{"compound": "BaCaAuAg", "space_group": "F-43m", "method": "r2SCAN", "electronic DOS in a window of about ±0.2 eV centered on the Fermi energy [states/eV per atom]": 0.654, "average electron speed at the Fermi level [10⁵ m/s]": 5.262, "orientationally averaged unscreened plasma frequency [eV]": 4.400, "ρ_0λ averaged over transport directions [10⁻¹⁶ Ω m²]": 14.72}
{"compound": "NbRu3Si4", "space_group": "R3", "method": "PBEsol", "electronic DOS in a window of about ±0.2 eV centered on the Fermi energy [states/eV per atom]": 0.532, "G_H [GPa]": 101.0, "VRH-averaged elastic modulus E [GPa]": 263.0, "C11 [GPa]": 370.4, "C12 [GPa]": 146.2, "C13 [GPa]": 137.1}
{"compound": "Ti4MoCu3", "space_group": "P4mm", "method": "revTPSS", "electronic DOS in a window of about ±0.2 eV centered on the Fermi energy [states/eV per atom]": 0.847}
{"compound": "LaScP2", "space_group": "P4/mmm", "method": "HSE12s", "electronic DOS in a window of about ±0.2 eV centered on the Fermi energy [states/eV per atom]": 0.054, "G_H [GPa]": 56.70, "VRH-averaged elastic modulus E [GPa]": 139.1, "C11 [GPa]": 156.5, "C12 [GPa]": 67.37, "C13 [GPa]": 30.20}
{"compound": "Ni3Al", "space_group": "I4/mmm", "method": "PBEsol", "electronic DOS in a window of about ±0.2 eV centered on the Fermi energy [states/eV per atom]": 1.269, "average electron speed at the Fermi level [10⁵ m/s]": 1.814}
{"compound": "ordered Ga0.75Al0.25As0.25Sb0.75", "space_group": "P3m1", "method": "LDA", "electronic DOS in a window of about ±0.2 eV centered on the Fermi energy [states/eV per atom]": 0.042, "G_H [GPa]": 33.95, "VRH-averaged elastic modulus E [GPa]": 85.43, "C11 [GPa]": 107.1, "C12 [GPa]": 39.05, "C13 [GPa]": 26.96}
{"compound": "NbPt3", "space_group": "Pm-3m", "system": "-0.5% biaxial strain in the (001) plane", "method": "PBEsol", "electronic DOS in a window of about ±0.2 eV centered on the Fermi energy [states/eV per atom]": 1.332, "average electron speed at the Fermi level [10⁵ m/s]": 2.414, "strain energy [meV per atom]": 0.799, "mean in-plane stress (negative in compression) [GPa]": -1.754}
{"compound": "alpha-VIr", "space_group": "Cmmm", "system": "-1.5% uniaxial strain along [100]", "method": "HSEsol", "electronic DOS in a window of about ±0.2 eV centered on the Fermi energy [states/eV per atom]": 0.149, "strain energy [meV per atom]": 4.407, "uniaxial stress (+ tensile, − compressive) [GPa]": -7.279}
{"compound": "Ti3RePt2", "space_group": "P4/mmm", "method": "OFR2", "electronic DOS in a window of about ±0.2 eV centered on the Fermi energy [states/eV per atom]": 0.900}
{"compound": "BaSrPd2As2", "space_group": "P-3m1", "method": "PBEsol", "electronic DOS in a window of about ±0.2 eV centered on the Fermi energy [states/eV per atom]": 0.721, "G_H [GPa]": 28.66, "VRH-averaged elastic modulus E [GPa]": 75.63, "C11 [GPa]": 134.4, "C12 [GPa]": 82.85, "C13 [GPa]": 35.88}
{"compound": "NiAu3", "space_group": "I4/mmm", "method": "revTPSS", "electronic DOS in a window of about ±0.2 eV centered on the Fermi energy [states/eV per atom]": 0.555, "energy difference ΔE with respect to the P4/mmm phase [meV per atom]": 38.71}
{"compound": "Ca3Ag", "space_group": "P-6m2", "system": "on the lattice of Ca3Mg", "method": "LDA", "electronic DOS in a window of about ±0.2 eV centered on the Fermi energy [states/eV per atom]": 0.841, "average electron speed at the Fermi level [10⁵ m/s]": 3.757}
{"compound": "PbSiCSn", "space_group": "R3m", "method": "TM", "electronic DOS in a window of about ±0.2 eV centered on the Fermi energy [states/eV per atom]": 0.289, "average electron speed at the Fermi level [10⁵ m/s]": 8.903}
{"compound": "AlMo5", "space_group": "Cmmm", "method": "r2SCAN", "electronic DOS in a window of about ±0.2 eV centered on the Fermi energy [states/eV per atom]": 0.776}
{"compound": "ordered TiSi0.5Ge1.5", "space_group": "Amm2", "method": "PBEsol", "electronic DOS in a window of about ±0.2 eV centered on the Fermi energy [states/eV per atom]": 0.857, "orientationally averaged unscreened plasma frequency [eV]": 5.512, "ρ_0λ averaged over transport directions [10⁻¹⁶ Ω m²]": 8.313}
{"compound": "ordered Cd0.5Zn0.5SnBi2", "space_group": "I-4", "system": "at 4.5 GPa", "method": "optB86b-vdW", "electronic DOS in a window of about ±0.2 eV centered on the Fermi energy [states/eV per atom]": 0.090}
{"compound": "HfNi2Cu", "space_group": "I4/mmm", "method": "LDA", "electronic DOS in a window of about ±0.2 eV centered on the Fermi energy [states/eV per atom]": 0.371, "average electron speed at the Fermi level [10⁵ m/s]": 4.875}
{"compound": "LaScS2", "space_group": "R-3m", "method": "SOGGA", "electronic DOS in a window of about ±0.2 eV centered on the Fermi energy [states/eV per atom]": 0.510, "average electron speed at the Fermi level [10⁵ m/s]": 5.801, "orientationally averaged unscreened plasma frequency [eV]": 5.270, "free-carrier plasma energy in the ab plane [eV]": 5.094, "intraband plasma frequency ω_p (E ∥ c) [eV]": 5.605, "ρ_0λ averaged over transport directions [10⁻¹⁶ Ω m²]": 12.90}
{"compound": "V4GaSn", "space_group": "P4/mmm", "method": "PBEsol", "electronic DOS in a window of about ±0.2 eV centered on the Fermi energy [states/eV per atom]": 0.670, "G_H [GPa]": 88.58, "VRH-averaged elastic modulus E [GPa]": 225.6, "C11 [GPa]": 254.7, "C12 [GPa]": 142.6, "C13 [GPa]": 109.5}
{"compound": "VNi", "space_group": "P21/m", "system": "+1.6% uniaxial strain along [010], other dimensions held", "method": "OFR2", "electronic DOS in a window of about ±0.2 eV centered on the Fermi energy [states/eV per atom]": 1.232, "average electron speed at the Fermi level [10⁵ m/s]": 2.470, "strain energy [meV per atom]": 3.238, "uniaxial stress (+ tensile, − compressive) [GPa]": 6.042}
{"compound": "tetragonal GeP", "method": "r²SCAN+D3(BJ)", "electronic DOS in a window of about ±0.2 eV centered on the Fermi energy [states/eV per atom]": 0.188, "average electron speed at the Fermi level [10⁵ m/s]": 15.75, "energy difference ΔE with respect to the P-3m1 phase [meV per atom]": 43.06}
{"compound": "Mo3Pt2Cu3", "space_group": "P-4m2", "method": "WC", "electronic DOS in a window of about ±0.2 eV centered on the Fermi energy [states/eV per atom]": 0.634}
{"compound": "WAlO4", "space_group": "Cmmm", "system": "-4.5% uniaxial strain along [001], other dimensions held", "method": "PBEsol", "electronic DOS in a window of about ±0.2 eV centered on the Fermi energy [states/eV per atom]": 0.186, "strain energy [meV per atom]": 32.39, "uniaxial stress (+ tensile, − compressive) [GPa]": -24.67}
{"compound": "TiIrAgGa", "space_group": "F-43m", "system": "on the lattice of TiIrCuGa", "method": "WC", "electronic DOS in a window of about ±0.2 eV centered on the Fermi energy [states/eV per atom]": 0.804, "average electron speed at the Fermi level [10⁵ m/s]": 2.943}
{"compound": "VF2Cl2", "space_group": "P2/c", "method": "optB88-vdW+SOC", "electronic DOS in a window of about ±0.2 eV centered on the Fermi energy [states/eV per atom]": 0.653, "largest atomic spin magnetic moment [Bohr magnetons]": 0.972, "magnitude of the largest atomic orbital magnetic moment [Bohr magnetons]": 0.048}
{"compound": "BaMgAgGe2", "space_group": "I-4m2", "method": "PBEsol", "electronic DOS in a window of about ±0.2 eV centered on the Fermi energy [states/eV per atom]": 0.264, "G_H [GPa]": 39.11, "VRH-averaged elastic modulus E [GPa]": 95.58, "C11 [GPa]": 105.8, "C12 [GPa]": 29.32, "C13 [GPa]": 38.01}
{"compound": "Hf6TeSe3", "space_group": "Amm2", "system": "+1% biaxial strain in the (001) plane", "method": "LDA", "electronic DOS in a window of about ±0.2 eV centered on the Fermi energy [states/eV per atom]": 0.388}
{"compound": "MnP-type NiSi", "space_group": "Pnma", "system": "-1% uniaxial strain along [100]", "method": "r²SCAN+rVV10", "electronic DOS in a window of about ±0.2 eV centered on the Fermi energy [states/eV per atom]": 0.228, "strain energy [meV per atom]": 0.750, "uniaxial stress (+ tensile, − compressive) [GPa]": -1.971}
{"compound": "Ti4MoAl3", "space_group": "I4/mmm", "method": "LDA", "electronic DOS in a window of about ±0.2 eV centered on the Fermi energy [states/eV per atom]": 0.891}
{"compound": "YLaPdCu", "space_group": "F-43m", "system": "on the lattice of YScPdCu", "method": "r²SCAN+SOC", "electronic DOS in a window of about ±0.2 eV centered on the Fermi energy [states/eV per atom]": 0.676}
{"compound": "AgCuBr6", "space_group": "R-3", "method": "LDA", "electronic DOS in a window of about ±0.2 eV centered on the Fermi energy [states/eV per atom]": 1.167, "G_H [GPa]": 3.84, "VRH-averaged elastic modulus E [GPa]": 11.04, "C11 [GPa]": 37.28, "C12 [GPa]": 21.10, "C13 [GPa]": 29.29}
{"compound": "LaZr2Ir2", "space_group": "I4/mmm", "system": "at 1 GPa", "method": "optB88-vdW", "electronic DOS in a window of about ±0.2 eV centered on the Fermi energy [states/eV per atom]": 0.757}